Computed values

hydroxylated (101) face of α-cristobalite SiO2 with 4.9 OH nm⁻² present as single silanols, band of the C-O stretch of CO bonded to Mo (the higher in wavenumber of 2 such; one mode per cell) at the reacting site after the step Mo(CO)6 → Mo(CO)5* + CO, cell area 1.6 nm²; PBEsol (remark: not checked against measurements; the product may have lower forms; rough, from few k-points); absolute IR intensity A per cell (E ∥ surface, both directions summed) 11 km/mol
clean (2 × 1) Si(001) surface, band of the antisymmetric Si-H stretch of SiH3 bonded to Si (2 modes per cell) at the reacting site after the step SiH4(g) → SiH3* + H* (at the two atoms of one dimer (bare Si and bare Si)), cell area 2.4 nm²; r²SCAN+rVV10 (remark: not checked against measurements; this method's intensities are noisy on Si and Ge, and weak ones by twofold or more; the product may have lower forms); IR intensity per cell with the field normal to the surface 15 km/mol
AlN(0001) surface with 75% of the surface Al sites terminated by OH and 25% by H2O, band of the O-H stretch of hydrogen-bonded OH2 bonded to Al (the 4th highest in wavenumber of 6 such; one mode per cell), cell area 1.0 nm²; rev-vdW-DF2 (remark: not checked against measurements; the slab has an unscreened polarization field); IR intensity per cell with the field normal to the surface 2.8 km/mol
(0001)-oriented β-Si3N4 with 6.0 NH2 and 6.0 NH surface species per nm², band of the rock of NH2 bonded to Si (the lower in wavenumber of 2 such; one mode per cell) at the reacting site after the step N-MoF5* + NH3 → N-MoF4(NH2)* + HF (earlier: MoF6 binds at N-H and loses F as HF; one surface proton had also moved), cell area 1.5 nm²; r²SCAN+rVV10 (remark: not checked against measurements; the product may have lower forms; less sure, as it couples to atoms that were held); IR intensity per cell with the field normal to the surface 0.0 km/mol
hydroxylated α-Al2O3(0001), with 15.3 bridging OH per nm², band of the bend of CH bonded to two C and Hf (mixed with the C-C stretch of CH bonded to two C and Hf; the 4th highest in wavenumber of 8 such; 3 modes per cell) at the reacting site after the step O-H* + Hf(MeCp)2Me(OMe) → O-Hf(MeCp)2(OMe)* + CH4, 1.4 nm² cell; PBEsol (remark: not checked against measurements; the product may have lower forms; rough, from few k-points); absolute IR intensity A per cell (E ∥ surface, both directions summed) 63 km/mol
Ge(110) surface with all other sites capped by H, band of the Ge-H stretch of GeH bonded to three Ge (one mode per cell) at the reacting site before the step SiH2Cl2(g) → SiHCl2* + H* (at two bonded surface atoms (bare Ge and bare Ge)), cell area 1.4 nm²; PBEsol (remark: not checked against measurements); IR intensity per cell with the field normal to the surface 15 km/mol
otherwise clean GaN(10-10), band of the bend of GaH bonded to three N (mixed with the skeletal bend at NH bonded to three Ga; one mode per cell) at the reacting site before the step H* + H* → H2(g) (at two bonded surface atoms (Ga-H and N-H)), 1.3 nm² cell; rev-vdW-DF2 (remark: not checked against measurements); IR intensity per cell with the field normal to the surface 5.5 km/mol